Simulation summary

r2SCAN run on 4H-SiC, Pt-for-Si substitution, Si_h site, net magnetic moment 1 μB when the charge is +1 and 2 μB when it is 0 (remark: the spin is unsure; such values missed their lab check) finished: emission bandwidth at 0 K for electron capture by a center of charge +1 = 0.32 eV, PL FWHM (0 K, hole capture, initial charge 0) = 0.32 eV
r2SCAN run on Σ27 (115)[1-10] symmetric tilt grain boundary in CsCl-type IrAl (remark: not checked against measurements) finished: work of separation of the interface = 3.79 J m-2
r²SCAN-D4/SMD//B3LYP-D4 with no outer waters run on aqueous conversion of [Ga(OH)2(H2O)4]⁺ (octahedral, singlet) to [Ga(OH)2(H2O)2]⁺ (tetrahedral, singlet), equation balanced using liquid H2O (remark: not checked against measurements) finished: standard-state Gibbs free energy change (25 °C) = 20.5 kJ mol⁻¹
HSE06 (relaxed in HSE06) + transition-state theory with r²SCAN prefactors run on O vacancy in a-InGaZnO4, 168-atom cell, configuration 1 (remark: a learned potential made the glass; not checked against measurements; the highest saddle's energy is only estimated) finished: log10 of the defect diffusion coefficient in cm²/s at 100 °C, with the Fermi level at the CBM and trapping at charge 0 = -22.9, log10 of the defect diffusion coefficient in cm²/s at 200 °C, with the Fermi level at the CBM and trapping at charge 0 = -18.3, log10 of the defect diffusion coefficient in cm²/s at 300 °C, with the Fermi level at the CBM and trapping at charge 0 = -15.3, log10 of the defect diffusion coefficient in cm²/s at 400 °C, with the Fermi level at the CBM and trapping at charge 0 = -13.3
r2SCAN run on m-HfO2, interstitial Ru atom, N↑ − N↓ equivalent to 0 μB at q = 0 and 1 μB at q = -1, higher-lying local minimum at q = 0 (remark: a lower electronic state was found; one charge is never the lowest (negative U); the host also self-traps holes; from an extrapolated curve; such barriers missed their lab check, and real ones can be far lower) finished: Marcus-theory energy barrier to hole capture, initial charge -1 = 0.73 eV
PBEsol run on Y,Nb-codoped polar orthorhombic ZrO2 (Pca2₁) with 6.25% Y and 6.25% Nb on the cation sites, σ = 0, one Zr28Y2Nb2O64 SQS supercell, coherent polarization reversal with polar/spacer layer exchange (remark: not checked against measurements) finished: ferroelectric switching barrier = 33.7 meV per formula unit, energy of the switched state referenced to the as-built state, dopants staying on the same sites = -1.4 meV per formula unit, ½ΔP on switching, c-axis component = 54.0 μC cm⁻²
rev-vdW-DF2//r²SCAN+rVV10 run on Ru(0001) (clean surface), reaction HfCl4 → HfCl3* + Cl* at a full inhibitor layer of diethyl disulfide (bound by Et2S2 → 2 C2H5S*; 2.5 per nm²), lateral cell area: 1.57 nm² (remark: not checked against measurements; the inhibitors move aside, over an unknown barrier) finished: E(adsorbed products) − E(separated reactants) = -0.87 eV
r²SCAN+rVV10 on r²SCAN geometries run on an extra Sn atom in organosilicate glass (SiCOH) with two methyl groups to three Si, charge 0, mean over cells (remark: not checked against measurements; the glass is a bond-switching model) finished: ΔE‡ for 10 Å migration from the lowest-energy site = 2.14 eV
TASK run on interstitial H near the interface of Hf0.5Zr0.5O2/SiO2 on Si(001), 1.4 Å into the amorphous Hf0.5Zr0.5O2 from interface 3, the second interface of SiO2 with Hf0.5Zr0.5O2, bonded to 1 O at charge +1, bonded to 2 Hf + 1 Zr at charge -1 (remark: one site in one model; includes a wider rearrangement of the stack; its depth differs with its charge; the same calculation in HSE06 missed its lab check) finished: (+1/-1) charge transition level above the Si VBM = 0.15 eV
a collision-limit estimate on PBE0-D3(BJ) run on gas-phase reaction Ba(Me-amd)2 → Ba(Me-amd) + Me-amd, Me-amd: N,N'-dimethylacetamidinato (remark: not checked against measurements) finished: log10(k∞,max/s⁻¹) at 200 °C = -20.1, log10(k∞,max/s⁻¹) at 300 °C = -13.2, log10(k∞,max/s⁻¹) at 400 °C = -8.3
r2SCAN run on TaN (space group P-6m2, no. 187), freestanding 0.62-nm-diameter nanowire oriented along the [0001] direction, 8-atom Ta4N4 repeat unit (remark: this method missed its lab check on elements' work functions; partly reconstructed from the ideal cut; magnetic here, unlike the bulk, perhaps spuriously) finished: work function Φ = 3.67 eV
optB88-vdW//rev-vdW-DF2 run on reaction Rh(acac)* + H* → Rh* + Hacac* on Al/Rh-terminated RhAl(110), Hacac: acetylacetone (enol), acac: acetylacetonate (remark: the same calculation in rev-vdW-DF2 missed its lab check; a much lower path may exist; an earlier saddle may be higher) finished: ΔE‡ from the separately adsorbed reactants = 1.65 eV
r²SCAN+rVV10 run on single silver adatom on a bare NiAl(110) surface, unreacted with the surface (remark: this method missed its lab check) finished: −E_ads, relative to the free atom (positive for stable adsorption) = 2.84 eV
r²SCAN+rVV10 run on Zr(NEtMe)4 adsorbed on amorphous Al2O3 with 7.2 F per nm², coverage 0.45 per nm², intact (remark: one small patch, and a learned potential made the glass; the surface is metastable, as it has a lower form) finished: shortest Zr-O bond length between adsorbate and surface = 2.68 Å, shortest Zr-F bond length between adsorbate and surface = 2.55 Å, shortest N-Al bond length between adsorbate and surface = 1.94 Å, largest Zr-N bond length change upon adsorption = 0.210 Å, largest C-N bond length change upon adsorption = 0.048 Å, largest C-H bond length change upon adsorption = -0.014 Å
r2SCAN run on B-decorated Σ3 (111)[1-10] STGB of BCC Mo, 1.45 solutes per nm² of boundary (remark: this method missed its lab check) finished: minimum segregation energy over all sites, relative to the most stable bulk Mo site (negative if bound) = -2.84 eV
HISS run on amorphous In2O3 containing an H_i defect, averaged across sites (remark: a learned potential made the glass; not checked against measurements) finished: smallest single-jump barrier for the proton to move to another O, charge +1 = 0.66 eV
scalar-relativistic r²SCAN run on isolated neutral Be–P atom pair, lowest electronic state found, unrestricted calculation finished: expectation value of S² at a separation of 0.7 Å = 0.76, expectation value of S² at a separation of 0.8 Å = 0.76, expectation value of S² at a separation of 0.9 Å = 0.76, expectation value of S² at a separation of 1 Å = 0.76, expectation value of S² at a separation of 1.1 Å = 0.76, expectation value of S² at a separation of 1.2 Å = 0.76
r²SCAN+rVV10 run on vacancy-compensated Ca-doped Pca2₁ ZrO2, Ca on 3.12% of cation sites and vacancies on 1.56% of O sites, (111)-oriented film at +1% epitaxial strain, biaxial, one Zr31CaO63 special quasirandom structure, uniform switching through the t-phase (remark: this method missed its lab check; real films switch at far lower fields) finished: ideal coercive field from the steepest point of the switching energy profile, forward = 7.4 MV/cm, intrinsic switching field from the maximum slope of the energy path, backward = 5.0 MV/cm
transition-state theory on ωB97M-V//r²SCAN+rVV10 run on β-Si3N4(0001) with 6.0 × 10¹⁴ cm⁻² OH and 6.0 × 10¹⁴ cm⁻² NH, reaction N-H* + Hf(OiPr)4 → N-Hf(OiPr)3* + iPrOH (Hf(OiPr)4 = tetraisopropoxohafnium), 1.50 nm² slab cell, gas phase at 10 Pa (remark: r2SCAN+rVV10 missed its lab check on sticking probabilities; a lower path may exist; the slab has a lower form; with estimated vibrations) finished: log10 of the net rate per site in s⁻¹ at 150 °C, ignoring competing reactions = -1.5, log10 of the net rate per site in s⁻¹ at 250 °C, ignoring competing reactions = 0.3, log10 of the net rate per site in s⁻¹ at 350 °C, ignoring competing reactions = -0.5, log10 of the net rate per site in s⁻¹ at 450 °C, ignoring competing reactions = -1.1
r2SCAN run on AlN (space group P63mc), ordered alloy with B on 1 of 6 Al sites, wurtzite structure, neutral Al5BN6 cell of symmetry P31m, in shear on (10-10) along [-12-10], other stresses relaxed finished: strain normal to the shear plane at 19.2% shear strain = 2.7 %, strain normal to the shear plane at 20.1% shear strain = 2.9 %
rev-vdW-DF2 run on surface reaction SiF2_ads → SiF_ads + F_ads on single-crystal Ir(211) finished: stretched F-Si bond length in the TS geometry (bond breaking) = 2.29 Å, transition-state imaginary-mode wavenumber with immobile slab atoms, sign dropped = 163 cm⁻¹, q_ads(TS), net Bader charge = 0.35 e, ΔE_ZPE‡ for the forward reaction = -0.03 eV
PBEsol (partly with r²SCAN force constants) + T-matrix and Boltzmann transport run on zinc-blende Ge0.5Si0.5 (space group F-43m, no. 216), Cr-for-Ge substitution, chemically ordered model, uncharged defect, 2 unpaired e⁻ (remark: the same calculation in r2SCAN missed its lab check; leaves out scattering by the defect's spin or reorientation; from a small supercell, whose images affect the defect strongly; the real, disordered material conducts heat much less well) finished: n_defect for a 10% reduction in κ_L at 300 K = 4.7e+18 cm^-3, n_defect for a 50% reduction in κ_L at 300 K = 7e+19 cm^-3
HSE06 ΔSCF on r²SCAN geometries run on amorphous indium-zinc oxide (5:1 In:Zn), O atom (neighbours In at 2.14 Å (which has 6 O), In at 2.16 Å (5 O), In at 2.16 Å (6 O), In at 2.32 Å (6 O)), quenched sample no. 1, free of defects (remark: not checked against measurements; a learned potential made the glass) finished: O 1s XPS binding energy shift vs. the mean over O atoms in the defect-free film = 0.29 eV
r²SCAN+rVV10 run on SiOCH model surface of methylated a-SiO2 (2.8 Si-CH3/nm², 1.4 OH/nm²), reaction O-H* + WF6 → O-WF5* + HF, lateral cell area: 1.45 nm² (remark: one patch of a glass that a learned potential made; the slab may have a lower form) finished: d_TS(H–F) of the bond formed in the reaction = 1.06 Å, d_TS(W–O) of the bond formed in the reaction = 2.02 Å, d_TS(O–H) of the bond cleaved in the reaction = 1.31 Å, d_TS(W–F) of the bond cleaved in the reaction = 2.22 Å, lower bound for the imaginary normal-mode frequency of the first-order saddle point = 253 cm⁻¹, ΔE_ZPE of the transition state with respect to the isolated reactants = -0.02 eV
DD-r²SCAN run on diamond-cubic Ge (space group Fd-3m), Fe on Ge's site, net spin 5 μB at charge -1 and 4 μB at charge -2 (remark: such barriers missed their lab check, and real ones can be far lower) finished: classical electron trapping barrier from configuration-coordinate potential energy curves, defect charge -1 before capture = 0.01 eV, Marcus barrier height for electron trapping at the defect with charge -1 = 0.01 eV, classical hole-capture energy barrier from the crossing of the configuration-coordinate curves, initial charge -2 = 2.00 eV, Marcus-theory energy barrier to hole capture, initial charge -2 = 1.76 eV
a collision-limit estimate on r²SCAN-D4//PBE0-D3(BJ) run on the gas-phase reaction Rh(acac)(C4H6) → Rh(C4H6) + acac, C4H6: butadiene, acac: acetylacetonato (remark: not checked against measurements) finished: log10(k∞,max/s⁻¹) at 200 °C = -27.4, log10(k∞,max/s⁻¹) at 300 °C = -18.8, log10(k∞,max/s⁻¹) at 400 °C = -12.9
ωB97M-V//ωB97X-D3(BJ) run on unimolecular decomposition of MnCl2(g) to MnCl(g) and Cl(g) (remark: not checked against measurements) finished: bond dissociation energy (BDE) at 0 K = 4.61 eV
rev-vdW-DF2 run on hydroxylated wz-ZnO(10-10) (surface densities in nm⁻²: terminal OH 3.0, bridging OH 3.0, H2O 3.0), band of the torsion of OH2 bonded to Zn (mixed with the bend of OH bonded to Zn; 4 modes per cell), lateral cell size 1.3 nm² (remark: not checked against measurements) finished: per-cell infrared absorption intensity for light polarized normal to the surface = 25 km/mol
HSE06 run on a-SiO2/a-InGaZnO4 interface with a nearby oxygen vacancy, at a depth of 4.3 Å in amorphous SiO2 from interface 2, 2-fold coordinated by Si (remark: one site in one model; one charge is only metastable; includes a wider rearrangement of the stack; not converged with the cell's size; this method missed its lab check) finished: +2/+1 CTL referenced to the VBM of amorphous InGaZnO4 = 4.68 eV, (+2/+1) charge transition level below the CBM of amorphous InGaZnO4 = -2.06 eV, +2/+1 CTL referenced to the VBM of amorphous SiO2 = 5.55 eV, (+2/+1) charge transition level below the CBM of amorphous SiO2 = 1.92 eV, +2/0 CTL referenced to the VBM of amorphous InGaZnO4 = 2.94 eV, (+2/0) charge transition level below the CBM of amorphous InGaZnO4 = -0.32 eV
B2GP-PLYP-D3(BJ)//ωB97X-D3(BJ) run on gas-phase DEA reaction VI4 + e⁻ → VI3 + I⁻ (remark: not checked against measurements; an electronic state is unsure) finished: thermodynamic threshold energy at 0 K = -0.30 eV
PBEsol on r²SCAN+rVV10 geometries run on Fe_Ti–V_O defect complex at the 180° (100) domain wall in tetragonal PbTiO3, a and b lattice-matched to SrTiO3, defect complex of charge +1 at fractional coordinates (0.5, 0.5, 0.5) and (0.5, 0.5, 0) of the nonpolar parent phase, one per 65 Å² of wall, flat-wall motion imposed (remark: not checked against measurements) finished: domain-wall motion barrier without the defect, for the same wall area = 0.317 eV
HSE06 run on amorphous indium-gallium oxide (1:2 In:Ga), O vacancy (charge +1; the missing O was bonded to 1 In and 2 Ga; nearest metals Ga at 1.5 Å, Ga at 1.9 Å, In at 2.4 Å, Ga at 3.5 Å and Ga at 3.5 Å) (remark: not checked against measurements; a learned potential made the glass) finished: energy relative to the average of the two neighboring charge states (positive if this form is never stable) = 1.06 eV